Computed values

When Li2CrO2 [P-3m1] is calculated with MACE-MPA-0 (machine-learned potential) (remark: not the ground state), the softest optical mode frequency at q = 0 (negative if unstable) is 84.49 cm^-1. We ran rVV10 on AlAsSe₃ [C2/m] and found that its softest optical mode frequency at q = 0 (negative if unstable) is 41.80 cm^-1. We ran PET-OMat-S (machine-learned potential) on Ti2RhPtZn2 [P-6m2] and found that its softest optical mode frequency at q = 0 (negative if unstable) is 14.12 cm^-1. When InGa2Al3As4Sb2 [Cm] is calculated with DFT (r2SCAN), the softest optical mode frequency at q = 0 (negative if unstable) is 45.43 cm^-1. We ran rVV10 on AgGaP2Se5S [P1] and found that its softest optical mode frequency at q = 0 (negative if unstable) is 27.75 cm^-1. We ran PET-OMat-S (machine-learned potential) on Ga [Cmcm] (external pressure of 12 GPa) and found that its softest optical mode frequency at q = 0 (negative if unstable) is 65.42 cm^-1. We ran DFT (PBEsol) on MoCuPt [I4mm] and found that its softest optical mode frequency at q = 0 (negative if unstable) is 139.3 cm^-1, its phonon-limited basal-plane resistivity at 300 K is 12.71 μΩ·cm, its phonon-limited resistivity along the c axis at 300 K is 17.14 μΩ·cm, its λep is 0.312 and its mean free path of electrons at 300 K is 8.544 nm. When Ti₂LiC [R3m] is calculated with DFT (r2SCAN), the softest optical mode frequency at q = 0 (negative if unstable) is 121.6 cm^-1. When Mg₆Ni₃RhCo₂ [Immm] ((001) plane strained biaxially by -1%) is calculated with DFT (PBEsol), the softest optical mode frequency at q = 0 (negative if unstable) is 75.25 cm^-1. When OsMn₂Si [Pmmm] (+2.4% biaxial strain parallel to (100), zero out-of-plane strain) is calculated with MACE-MPA-0 (machine-learned potential), the softest optical mode frequency at q = 0 (negative if unstable) is 56.12 cm^-1. We ran GFN1-xTB (tight binding) on PtTiS₂Se₂ [P3̄m1] (external pressure of 3 GPa) (remark: doubtful: it relaxed to a cell whose proportions differ from the given one's by over 8%) and found that its softest optical mode frequency at q = 0 (negative if unstable) is 30.29 cm^-1. When AsSeI [P2₁/m] is calculated with MACE-MPA-0+D3(BJ) (machine-learned potential), the softest optical mode frequency at q = 0 (negative if unstable) is 65.11 cm^-1. When SnPb₂STe₂ [P3m1] (+1.6% biaxial strain parallel to (0001), zero out-of-plane strain) is calculated with DFT (LDA), the softest optical mode frequency at q = 0 (negative if unstable) is -42.41 cm^-1. When ZnNa₄As₂ [R3̄m] is calculated with DFT (PBEsol), the softest optical mode frequency at q = 0 (negative if unstable) is 34.71 cm^-1. When SnLa₂SrO₆ [R3] is calculated with DFT (PBEsol), the softest optical mode frequency at q = 0 (negative if unstable) is 108.8 cm^-1, the average high-frequency dielectric constant is 4.375, the isotropically averaged refractive index n(λ → ∞) is 2.091 and the signed birefringence (nε − nω) is -0.064. When BiCaSe₃ [C2/m] is calculated with DFT (r2SCAN), the softest optical mode frequency at q = 0 (negative if unstable) is -31.33 cm^-1.